Computed values

- ZnInGaO4 (#160), phosphorus dopant on an oxygen site (P_O), ordered model, (3 Ga + 1 Zn)-coordinated O site, charge -1, no free-carrier scattering, averaged over directions: r2SCAN + T-matrix and Boltzmann transport (remark: this method missed its lab check on dopants that give free carriers; the defect's scattering is probably a little low; the real, disordered material conducts heat much less well) lattice contribution to the thermal conductivity at 300 K with 1 × 10¹⁷ defects per cm³ 24.7 W/mK, lattice thermal conductivity κ_L (300 K, 1e18 defects/cm³) 24.5 W/mK, lattice thermal conductivity at 300 K for a defect concentration of 1 × 10¹⁹ cm⁻³ 22.9 W/mK, κ_latt(300 K) at a defect concentration of 1×10²⁰ cm⁻³ 17.1 W/mK, k_L (300 K, defect conc. 1e21 cm⁻³) 9.08 W/mK
- adsorbate-free Mo (110) facet, F atom (bonded to B, and to Mo of the surface; one of 3 alike) of intact adsorbed BF3, coverage 0.89 per nm²: RPBE ΔSCF on r2SCAN+rVV10 geometries (remark: not checked against measurements) F 1s XPS chemical shift referenced to F bonded to B in the free BF3 molecule after addition of the adsorbate-free surface's work function -4.14 eV
- CoSi2 (Fm-3m), fluorite-type structure, in biaxial tension in (111), equal strains in the plane, free along its normal: GGA-PBEsol (remark: past the first instability in r2SCAN) average in-plane true stress at 6% biaxial strain 18.1 GPa, average in-plane true stress at 8% biaxial strain 22.0 GPa, average in-plane true stress at 10% biaxial strain 25.5 GPa, average in-plane true stress at 12% biaxial strain 28.4 GPa, average in-plane true stress at 14% biaxial strain 30.4 GPa, average in-plane true stress at 16% biaxial strain 31.4 GPa
- Si-centred dangling bond with C₃ back-bonds near the nitrogen-incorporated SiO2/4H-SiC polar-face interfaces, 0.7 Å into the 4H-SiC from interface 1, the Si face, (0001), of 4H-SiC against nitrided SiO2, total charge 0, reaction: Si• + HF → Si-F + H: HSE06 (remark: one path at one site in one model; not checked against measurements) transition-state energy, E_TS, with the bare neutral dangling bond and HF in the gas phase as the energy zero 1.20 eV, reaction energy at infinite separation of reactants and products -0.45 eV
- quartz (SiO2) (#154), hydrogen–hydrogen defect pair (H_i–H_i), charge -1, spin 1/2, about C2 symmetry, nucleus: Si with 2 H at 1.63 Å and 4 O at 1.68 to 1.73 Å, 1.63 Å from the atom with the most spin: r2SCAN on HSE06 geometries (remark: this charge is never the stable one) N↑ − N↓ in the atom's Voronoi cell 0.043 electrons
- oxygen vacancy with incorporated hydrogen near the interface between amorphous HfO2 and the amorphous InGaZn4O7 beneath it, 0.1 Å into the amorphous InGaZn4O7 from interface 2: HISS (remark: one site in one model; one charge is only metastable; the glass itself may hold the carrier; the passivant doesn't stay bonded at the defect; includes a wider rearrangement of the stack; its depth differs with its charge; the same calculation in HSE06 missed its lab check) +3/+1 trap level above the valence band edge of amorphous InGaZn4O7 3.44 eV
- rutile TiO2 supercell (16 formula units) containing 2 interstitial H plus 1 Ca substituting for Ti, lowest arrangement found, stress-free, space group P1, the ideal rutile cell's axes a ≤ b, single domain at 0 K and fixed strain: r2SCAN+rVV10 with PBEsol's Born charges and ε∞ (remark: this method missed its lab check; the rutile cell can't hold a distortion that may lower it; undoped rutile TiO2 comes out much too soft) c-axis large-signal dielectric constant κ for a ±1 MV/cm field swing 153, induced polarization at 1 MV/cm in the stiffer direction along the c axis 12.57 μC cm⁻², dielectric energy density at 1 MV/cm along the stiffer of the ±c directions 6.04 J/cm³, polarization change ΔP from 0 to 1 MV/cm along the softer of the ±c directions 14.28 μC cm⁻², c-axis energy storage density (ESD) at 1 MV/cm for the softer polarity 7.14 J/cm³
- isolated Ag⁰–Ba⁰ atom pair, lowest electronic state found, relative to the separate atoms: scalar-relativistic CCSD(T) (remark: not checked against measurements) two-body interaction energy at 1 Å separation 287.3 eV, two-body interaction energy at 1.1 Å separation 181.3 eV, two-body interaction energy at 1.2 Å separation 116.1 eV, two-body interaction energy at 1.3 Å separation 75.59 eV, two-body interaction energy at 1.4 Å separation 49.84 eV, two-body interaction energy at 1.5 Å separation 33.14 eV
- ZrGe2 (#63), r2SCAN structure, axes c < a < b: PBEsol + Boltzmann transport with a constant mean free path (remark: not checked against measurements) orbital MR (B ⊥ I, Bλ = 100 T nm, three-axis average) 3.2 %, orbital MR (B ⊥ I, Bλ = 1000 T nm, three-axis average) 83 %, orbital magnetoresistance with field parallel to current (average of three axes, B times mean free path = 100 T nm) 1.8 %, orbital magnetoresistance with field parallel to current (average of three axes, B times mean free path = 1000 T nm) 39 %
- wurtzite BeO (P63mc), S on O's site, neutral: HSE06 on-site force constant of S along the softest direction 26.9 eV/Å², on-site IFC of S (intermediate axis) 26.9 eV/Å², on-site force constant of S along the stiffest direction 27.0 eV/Å²
- tetragonal (P42/nmc) ZrO2 with Cr on 6.25% of the cation sites and compensating vacancies on 1.56% of the O sites, stress-free, one quasi-random Zr30Cr2O63 cell: r2SCAN+rVV10 ⟨Z*⟩ of Cr 3.35 e, ⟨Z*⟩ of Zr 5.41 e, ⟨Z*⟩ of O -2.68 e
- polar orthorhombic (Pca21) HfO2 with V on 12.5% of the cation sites and compensating vacancies on 3.12% of the cation sites, stress-free, one quasi-random Hf27V4O64 cell, uniform polarization reversal through the tetragonal structure: r2SCAN+rVV10 (remark: not checked against measurements; the tetragonal structure is distorted) transition-state energy for polarization switching, relative to the initial polar state 92.6 meV per formula unit, end-point energy difference of the switching path (final minus initial) at fixed dopant arrangement 49.1 meV per formula unit, P_sp (half the switching charge along c) 40.0 μC cm⁻²
- Si substituting for Ni at the metastable form of the coincidence interface of Si-terminated NiSi2(111) with N-terminated TiN(111), one antisite atom per 0.88 nm², matched at 7:12 surface cells, rotated by 10.9°, TiN strained by -2.8% and -2.8%: r²SCAN (remark: not checked against measurements; an idealized interface, with no sites tried inside the TiN; the clean interface may be only metastable; the conductor would break within itself first; the fracture surfaces are metastable) free-surface segregation energy from a substitutional site in bulk NiSi2 (negative if bound) (antisite atom on the TiN fracture surface) -3.35 eV
- gas-phase reaction AsF2 → AsF + F: PBE0-D3(BJ) reaction enthalpy for bond cleavage at 298 K 437.2 kJ/mol, entropy of reaction at 298 K and 1 bar 119 J/(mol K)
- gas-phase dissociative ionization e⁻ + Zr(OMe) → Zr + OCH3⁺ (rearranged) + 2 e⁻: PBE0-D3(BJ)//ωB97X-D3(BJ) (remark: not checked against measurements; an atom's spin-orbit lowering may be too small) thermochemical threshold at 0 K 12.07 eV
- Pt(111) at zero adsorbate coverage, etch step HF(g) → F (on 1 Pt) + H (on 1 Pt) (HF breaking its H-F bond), 1.07 nm² cell: transition-state theory on RPBE//r2SCAN+rVV10 (remark: not checked against measurements; its electronic state is in doubt) log10(rate/s⁻¹) per free site, from the gas at 1 Torr and 25 °C -12.8, log10(rate/s⁻¹) per free site, from the gas at 1 Torr and 250 °C -6.1, log10(rate/s⁻¹) per free site, from the gas at 1 Torr and 600 °C -2.3
- AlN (#186), wurtzite structure, in shear on (10-10) along [-12-10], other stresses relaxed: r²SCAN linear-elastic shear modulus 136 GPa
- amorphous HfO2 with 6.7×10¹⁴ OH/cm², reaction [C6H6N]* + HfI4 → I* + [C6H6N]HfI3 at a full inhibitor layer of aniline (bound by aniline + OH* → C6H6N* + H2O; 4.2 per nm²), less one molecule per cell,, 1.19 nm² cell: HSE06-D3(BJ)//r2SCAN+rVV10 (remark: not checked against measurements; from a constrained structure, not a true saddle; one patch of a glass that a learned potential made; the constraint may raise the top) transition-state energy relative to the separated reactants -0.22 eV, activation barrier from the adsorbed state 0.88 eV
- gaseous NbCl4(NCO), name: tetrachloro(isocyanato)niobium: binary-encounter-Bethe (BEB) theory on Hartree-Fock orbitals with an ωB97M-V threshold (remark: not checked against measurements; Hartree-Fock's electronic state may differ from DFT's) Maxwell-averaged electron ionisation rate coefficient ⟨σv⟩ at T_e = 2 eV 2.3e-16 m³/s, Maxwell-averaged electron ionisation rate coefficient ⟨σv⟩ at T_e = 3 eV 2.4e-15 m³/s, Maxwell-averaged electron ionisation rate coefficient ⟨σv⟩ at T_e = 5 eV 2e-14 m³/s, Maxwell-averaged electron ionisation rate coefficient ⟨σv⟩ at T_e = 10 eV 1.2e-13 m³/s
- gas-phase dissociation BMe3(NH3) → BMe2(NH3) + CH3: r2SCAN-D4//ωB97X-D3(BJ) (remark: not checked against measurements) dissociation energy at 0 K 3.75 eV
- metathesis reaction MoCl5 + AlH(CH3)2 → MoHCl4 + Al(CH3)2Cl in the gas phase: PBE0-D3(BJ)//ωB97X-D3(BJ) (remark: not checked against measurements) H(products) − H(reactants) at 298 K -114.8 kJ/mol
- the gas-phase dissociative electron attachment e⁻ + InH2(NEt2) → InH(NEt2)⁻ + H: PBE0-D3(BJ)//ωB97X-D3(BJ) (remark: not checked against measurements) thermochemical threshold at 0 K 1.31 eV
- isolated H⁰–Ar⁰ atom pair, lowest electronic state found, classical scattering by the repulsive part of the potential, by centre-of-mass energy: scalar-relativistic MP2 (remark: not checked against measurements) cross section for momentum transfer at an energy of 100 eV 0.794 Å², cross section for momentum transfer at an energy of 300 eV 0.326 Å², cross section for momentum transfer at an energy of 1000 eV 0.0903 Å², cross section for momentum transfer at an energy of 3000 eV 0.0234 Å²
- isolated Li⁰–Ge⁰ atom pair, lowest electronic state found, relative to the separate atoms: scalar-relativistic PBE0 (remark: not checked against measurements) two-body interaction energy at 0.7 Å separation 79.07 eV, two-body interaction energy at 0.8 Å separation 48.77 eV, two-body interaction energy at 0.9 Å separation 31.33 eV, two-body interaction energy at 1 Å separation 20.90 eV, two-body interaction energy at 1.1 Å separation 14.34 eV, two-body interaction energy at 1.2 Å separation 9.998 eV
- OH/H-terminated Ge(100)-(2×1) (one of each per dimer, all OH on the same side of the dimer row), band of the N-C stretch of CH3 bonded to N (mixed with the C-C stretch of CH3 bonded to C; skeletal bend at Hf bonded to three N and O; the lower in wavenumber of 2 such; one mode per cell) at the reacting site after the step O-H* + Hf(NEtMe)4 → O-Hf(NEtMe)3* + HNEtMe, 1.3 nm² cell: rev-vdW-DF2 (remark: the product may have lower forms) harmonic frequency ω 1007 1/cm
- reaction Zr(Cp)* → Zr(cyclo[CCHCHCHCH])* + H* on Si-terminated ZrSi2(021) (axes c < a < b): harmonic transition-state theory on rev-vdW-DF2 (remark: this method missed its lab check on barriers) base-10 logarithm of the forward reaction rate constant in s⁻¹ at 200 °C -5.3, base-10 logarithm of the forward reaction rate constant in s⁻¹ at 300 °C -2.3, base-10 logarithm of the forward reaction rate constant in s⁻¹ at 400 °C -0.1, log10 of the backward rate constant in site⁻¹ s⁻¹ at 300 °C and unit coverages 0.4
- AlCl3 adsorbed on bare Au(111), coverage 0.86 per nm², intact: vdW-DF2 (remark: the same calculation in r2SCAN+rVV10 missed its lab check; the real surface's reconstruction is left out) adsorption energy per half Al2Cl6 molecule consumed, free Al2Cl6 as reference -0.24 eV
- Cu interstitial in a-Al3O3N, charge +1, Fermi level at mid-gap, mean over cells' lowest sites: r2SCAN+rVV10 on r2SCAN geometries (remark: not checked against measurements; a learned potential made the glass; the glass settled further in some cells) dissolution energy relative to bulk Cu 1.13 eV, incorporation energy relative to an isolated Cu atom -3.00 eV
- gaseous SnCl3(OH), name: trichloro(hydroxo)tin: ωB97M-V without VV10//ωB97X-D3(BJ) magnitude of the dipole moment 1.29 D
- two H sitting in one O vacancy of amorphous In-Ga-Zn oxide having In:Ga:Zn = 3:2:1, mean over sites: HSE06 (relaxed in HSE06) + transition-state theory with r2SCAN prefactors (remark: a learned potential made the glass; not checked against measurements; in r2SCAN it would probably ionise first at some sites; a larger cell would probably lower r2SCAN's barrier at some sites) decimal logarithm of the per-second rate of the lowest-barrier step from two metal-bonded H to H2 at 100 °C, charge 0 -4.7, decimal logarithm of the per-second rate of the lowest-barrier step from two metal-bonded H to H2 at 250 °C, charge 0 0.3, decimal logarithm of the per-second rate of the lowest-barrier step from two metal-bonded H to H2 at 400 °C, charge 0 3.1
- gaseous MoCl3(NMe2), name: trichloro(dimethylamido)molybdenum: ωB97X-D3(BJ) energy of zero-point vibrations 2.348 eV
- Al7BN8 (#8), tin dopant on an aluminum site (Sn_Al), an ordered alloy, on the 4b site with 4 N neighbours at a mean 1.90 Å: HSE06 r_min(Sn–N), charge state q = +1 2.00 Å, displacement of Sn from the lattice site in charge state +1 0.03 Å, r_min(Sn–N), charge state q = 0 2.05 Å, displacement of Sn from the lattice site in charge state 0 0.19 Å, r_min(Sn–N), charge state q = -1 2.10 Å, displacement of Sn from the lattice site in charge state -1 0.31 Å